| formula | case | functional | remark | result |
|---|---|---|---|---|
| initially bare ZrN(100), after replacing 2.4 N per nm² by 3 F each | 0.84 nm² cell | r²SCAN+rVV10 | from a provisional projection | mean ICOHP of the intact back bonds to N before the modification (surface Zr bonded to 1 F of the added atoms) -3.70 eV; mean ICOHP of the intact back bonds to N after the modification (surface Zr bonded to 1 F of the added atoms) -3.50 eV |
| partially Br-exchanged AlN(10-10) (4.3 NH2 per nm² replaced by Br), originally with one NH2 on each top Al and one H on each top N | 0.93 nm² cell | r²SCAN+rVV10 | from a provisional projection | mean ICOHP of the intact back bonds to N before the modification (surface Al bonded to 1 Br of the added atoms) -5.41 eV; mean ICOHP of the intact back bonds to N after the modification (surface Al bonded to 1 Br of the added atoms) -5.54 eV |
| GaN(10-10), with one OH on each top Ga and one H on each top N, after adsorbing 4.1 HF per nm² | 0.99 nm² cell | r²SCAN+rVV10 | a rebuilt layer, which a real surface needn't reach; from a provisional projection | mean ICOHP of the intact back bonds to N before the modification (surface Ga bonded to 2 F of the added atoms) -5.52 eV; mean ICOHP of the intact back bonds to N after the modification (surface Ga bonded to 2 F of the added atoms) -5.08 eV |
| initially bare VN(100), after replacing 3.0 N per nm² by 3 Cl each | 0.67 nm² cell | r²SCAN+rVV10 | a rebuilt layer, which a real surface needn't reach; from a provisional projection; its electronic state is in doubt | mean ICOHP of the intact back bonds to N before the modification (surface V bonded to 1 Cl of the added atoms) -3.43 eV; mean ICOHP of the intact back bonds to N after the modification (surface V bonded to 1 Cl of the added atoms) -3.66 eV |
| originally bare cubic-phase TaN(100) in which 10.4 N per nm² were replaced by 2 O apiece | 0.77 nm² cell | r²SCAN+rVV10 | a rebuilt layer, which a real surface needn't reach; from a provisional projection; r2SCAN+rVV10's magnetism here may be an artefact; the slab may be too thin; the starting surface has a lower form | mean ICOHP of the intact back bonds to N before the modification (surface Ta bonded to 1 O of the added atoms) -3.31 eV; mean ICOHP of the intact back bonds to N after the modification (surface Ta bonded to 1 O of the added atoms) -3.53 eV |